First-principles data

Within PBEsol, a neutral Al-on-P antisite (next to 1 Al and 3 In) in In₂Al₃P₄Sb (space group Cm) (calculated in a cell of 30 atoms) (remark: doubtful: the moment doesn't fit the electron count, so bands are partly filled on this k-mesh) is found to have a net spin moment of the cell of 0.666 μB and a largest spin moment on one atom of 0.100 μB.

A neutral vacant Ga site in defect stannite ZnGa₂Se₄ (calculated in a cell of 35 atoms) was studied in PBEsol (remark: doubtful: the moment doesn't fit the electron count, so bands are partly filled on this k-mesh), where its net spin moment of the cell equals 0.778 μB and its largest spin moment on one atom equals 0.087 μB.

Within PBEsol+U, a neutral vacant Ba site (8-fold site) in Ba₃CrO₅ (space group I4/mcm) (calculated in a cell of 36 atoms) is found to have a net spin moment of the cell of 6 μB and a largest spin moment on one atom of 1.845 μB.

Within r²SCAN, Bi substituting for Pt (site 4 of 4) in a sheet of Pt4S3Se5 (25% Bi) (remark: doubtful) is found to have a net spin moment of the cell of 0.429 μB and a largest spin moment on one atom of 0.092 μB.

Within r²SCAN, substitutional Al on the Sn site in Cd₃ZnSn₂O₈ (space group Imm2) (1/4 substitution) (remark: doubtful) is found to have a net spin moment of the cell of 1 μB and a largest spin moment on one atom of 0.206 μB.

Within r²SCAN, a neutral In vacancy in GdCu4In (space group F-43m) (24-atom cell) (remark: doubtful) is found to have a net spin moment of the cell of 29.67 μB and a largest spin moment on one atom of 6.869 μB.

Within r²SCAN, a neutral Cr-on-Fe antisite in FeCr₂O₄ (space group Cmcm) (calculated in a cell of 42 atoms) is found to have a net spin moment of the cell of 0.003 μB and a largest spin moment on one atom of 3.515 μB.

Within PBEsol, substitutional Hg on the Tl site in Tl₃NbS₄ (space group I-43m) (8.33% Hg substitution) is found to have a net spin moment of the cell of 1 μB and a largest spin moment on one atom of 0.281 μB.

Zn13Fe2S6Se9 (space group P1) (far pair) was studied in r2SCAN+rVV10, where its net spin moment of the cell equals 8 μB and its largest spin moment on one atom equals 3.385 μB.

Within rVV10, a neutral Te-on-I antisite in InTeI (space group C2/m) (calculated in a cell of 36 atoms) is found to have a net spin moment of the cell of 1 μB and a largest spin moment on one atom of 0.409 μB.

Substitutional P on the O site (4-fold site) in SrSnO₃ (space group Imma) (4.17% P substitution) was studied in PBEsol, where its net spin moment of the cell equals 1 μB and its largest spin moment on one atom equals 0.426 μB.

Within HSEsol, substitutional vanadium on the Cu site in infinite-layer CaCuO₂ (1/8 substitution) is found to have a net spin moment of the cell of 0.070 μB and a largest spin moment on one atom of 0.617 μB.

Within mTASK, a neutral Pb-on-Se antisite (site 4 of 4) in MgPb2Se3 (space group P-3m1) (48-atom cell) (remark: doubtful) is found to have a net spin moment of the cell of 1.969 μB.

Within PBEsol, a neutral vacant O site in SrRuTeO₆ (space group P312) (calculated in a cell of 27 atoms) is found to have a net spin moment of the cell of 6 μB and a largest spin moment on one atom of 1.218 μB.

Substitutional I on the Se site in zinc blende BeSe (6.25% I substitution) was studied in DD-RSH-CAM (remark: doubtful), where its net spin moment of the cell equals 0.250 μB and its largest spin moment on one atom equals 0.010 μB.

Within LDA, substitutional Rh on the Si site in Ba₃SiO₅ (space group I4/mcm) (1/4 substitution) is found to have a net spin moment of the cell of 1 μB and a largest spin moment on one atom of 0.527 μB.